Calculated properties

gas-phase dissociative ionization e⁻ + Ru(chd)(CO)2 → Ru(CO)2⁺ + chd + 2 e⁻, chd: 1,3-cyclohexadiene by PBE0-D3(BJ)//ωB97X-D3(BJ) (remark: not checked against measurements) → thermochemical threshold E_th(0 K) 10.19 eV
α-Al₂O₃ in R3̄c, Si_Al-C_O pair, charge -3, C1 symmetry, local vibrational mode: the 2nd highest of 2 by RPBE at r²SCAN's lattice (remark: its lab check passed, but had no case like this) → harmonic vibrational frequency 959 1/cm
TiC in Fm3̄m, vacancy-assisted cobalt migration, substitutional on the C site, paired with V_C by optB86b-vdW on r²SCAN geometries (remark: the same calculation in r2SCAN missed its lab check; a lower path may be missing) → extrinsic diffusion activation energy (fixed vacancy concentration) 2.12 eV
intrinsic stacking fault on (111) in a random diamond-cubic Si0.833Sn0.167 alloy, in the absence of segregation by r2SCAN meta-GGA → increase in separation across the fault, along the fault normal 0.038 angstrom
GaN/SiO₂ heterostructure formed on the polar surfaces of GaN, Si atom (bonded to 4 O at 1.61 to 1.64 Å; 6.1 Å into the amorphous SiO2 from the interface at the N face (000-1) of GaN) (the higher in binding energy of 2 such) in a stack by r²SCAN ΔSCF on HSE06 geometries (remark: atoms' shifts narrowly missed their lab check; one small model of the interface; the frozen core made Si's shifts 12% too large in test molecules) → ΔBE(Si 2p) vs. the amorphous SiO₂ interior mean 0.13 eV
cleavage of hydrogen from surface-bound NH₃, with NH₂ and H both staying adsorbed, on NiSi₂(111) terminated by silicon by rev-vdW-DF2 (remark: not checked against measurements) → ΔE_rxn (species adsorbed separately) -0.27 eV
bixbyite In₂O₃ in Ia3̄, C_O-C_O pair, charge +4, C1 symmetry, local vibrational mode: the 3rd highest of 6 found about its light atoms by r2SCAN meta-GGA (remark: its lab check passed, but had no case like this; further local modes may be missing) → harmonic isotopic shift Δν of the doubly labelled ¹³C₂ defect relative to the ¹²C₂ defect -12.7 1/cm
ferroelectric LiNbO₃ in R3c, Ni_Li by r²SCAN with HSE06 band edges (remark: a further charge may be stable; this method missed its lab check) → highest stable defect charge state 3 e, lowest stable net charge -1 e
gaseous CFClI2⁻, doublet, anion of: chlorofluorodiiodomethane by ωB97X-D3(BJ) → C–F distance 1.347 angstrom, C–Cl distance 1.782 angstrom, center-to-ligand d_min(C–I) 2.197 angstrom, longest C–I distance from the central atom to a ligand 2.691 angstrom, Cl–C–F angle 107 °, smallest ∠(Cl–C–I) 109 °
breaking of the Si-Ge bond in a cluster model of SiGe, SiHF₂-GeH₃, on reaction with F⁻ in the aqueous phase, 3 additional explicit water molecules, 1 M etchant, associative mechanism by PBE0-D3(BJ)/SMD//B3LYP-D4 (remark: this method missed its lab check; in ωB97M-V/SMD it lies below a neighboring minimum, so is no barrier from that side) → ΔG‡(TS2) with respect to the separated reactants for Si–O bond formation at 25 °C 27.4 kJ/mol, fourth transition-state free energy with respect to infinitely separated reactants (2 hydrogen transfers, 25 °C) 12.1 kJ/mol
gas-phase reaction GaMe2(OEt) → GaMe2 + OEt by r²SCAN-D4//PBE0-D3(BJ) (remark: not checked against measurements) → reaction enthalpy for bond cleavage at 298 K 374.7 kJ/mol
the reaction SiN* → N* + Si* on Al-terminated Al3Ti(110) by rev-vdW-DF2 (remark: not checked against measurements) → ΔE_rxn (species adsorbed separately) 0.03 eV
the gas-phase addition MoO2(acac)2 + H2 → MoH(O)(acac)2(OH), acac: acetylacetonate by ωB97M-V//ωB97X-D3(BJ) (remark: not checked against measurements) → enthalpy barrier at 298 K with respect to the free reactants on the singlet potential energy surface 214.8 kJ/mol
gas-phase dissociation SeCl(OiPr) → Se(OiPr) + Cl by B2GP-PLYP-D3(BJ)//ωB97X-D3(BJ) (remark: not checked against measurements) → bond cleavage energy at 0 K 2.55 eV
unsupported (112) thin film of I41/amd anatase TiO₂ with a thickness of 6 metal-atom layers, adsorbate density 1 HCl/29 Å² on each face by r²SCAN+rVV10 (remark: not checked against measurements; sensitive to the arrangement of H) → absolute vacuum-level difference between the two surfaces 0.01 eV, change in ionization potential relative to the bare film (from the bulk VBM, averaged over both surfaces) 0.55 eV
interstitial O in a stack of orthorhombic Hf0.5Zr0.5O2 between TiN(111) electrodes with 5.6 more O per nm², in the electrode, 2.6 Å from interface 1, 6.3×10¹³ cm⁻² by LAK (remark: one site in one model) → Bader effective charge of the O atom (negative = electrons gained) -1.21 e
fcc-Ir(111)/bcc-W(110)/fcc-Ir(111) double interface enclosing 2 atomic planes of W, films in order from the bottom, supercell of 15/14/15 surface cells, strained ≤ 1.8% to match, close-packed rows of each film at 11° then 11° to those of the film below, lower and upper leads as twin variants by DFT (PBEsol) (remark: the same calculation in r2SCAN missed its lab check; an idealized interface) → interfacial adhesion energy between the W and the upper Ir 5.73 J m-2
gaseous PtOBr2, name: dibromooxoplatinum by ωB97X-D3(BJ) (remark: a ground state's spin is unsure) → Hirshfeld charge on Pt 0.49 e, Hirshfeld charge on O -0.13 e, Hirshfeld charge on each Br atom -0.18 e, Hirshfeld N_α − N_β for the Pt atom 0.80, Hirshfeld N_α − N_β for the O atom 0.97, per-atom Br Hirshfeld spin population 0.11
SiHN(CH₃)₂* dissociation to SiN(CH₃)₂* + H* at the (111) surface of molybdenum by harmonic transition-state theory on r²SCAN+rVV10//rev-vdW-DF2 (remark: the same calculation in rev-vdW-DF2 missed its lab check on barriers) → log10 of the rate constant of the forward reaction in s⁻¹ at 200 °C 11.8, log10 of the rate constant of the forward reaction in s⁻¹ at 300 °C 12.1, log10 of the rate constant of the forward reaction in s⁻¹ at 400 °C 12.2, log10 of the reverse rate constant in s⁻¹ at 300 °C, per site at unit coverages 8.9
amorphous InGaZnO4 of low density (4.75 g/cm³), O atom (bonded to 1 In and 2 Zn; 2.91 Å from the defect) at interstitial H (charge -1; as H on metal; nearest metals Ga at 1.7 Å, Zn at 1.7 Å, Zn at 3.4 Å, In at 3.6 Å and Zn at 3.6 Å) by r2SCAN meta-GGA (remark: such values missed their lab check; a learned potential made the glass; usually not the lowest form at this charge) → ¹⁷O quadrupole coupling constant (C_Q) 5.01 MHz, η (EFG) 0.79
reaction CFCl₂Br(g) + e⁻ → CFCl₂⁺(g) + Br(g) + 2e⁻ by r²SCAN-D4//ωB97X-D3(BJ) → thermochemical threshold E_th(0 K) 10.61 eV
Ni5Al3 in Cmmm, interstitial O, with the a axis shorter than b by LAK + defect scattering theory (remark: not checked against measurements) → direction-averaged residual resistivity per atomic percent in the dilute limit 24.4 μΩ cm per at.%
dissociative electron ionisation of an isolated Co(NH₂)₂ molecule into Co(NH₂)⁺, neutral NH₂ and 2 outgoing electrons by r²SCAN-D4//ωB97X-D3(BJ) (remark: not checked against measurements) → thermochemical threshold E_th(0 K) 10.71 eV
α-cristobalite SiO₂(101) with a single-silanol density of 4.9 × 10^14 cm⁻², etch step (*O)2(*S)SiF + HF(g) → (*O)(*S)SiF2 + *OH (HF breaking the Si-O back bond; S in place of one of the site's O neighbours), lateral cell area of 1.63 nm² by RPBE//r²SCAN+rVV10 (remark: r2SCAN+rVV10 missed its lab check on barriers) → activation energy from the adsorbed state 1.71 eV, energy of the TS referenced to the separated reactants 1.29 eV, reverse activation energy 0.89 eV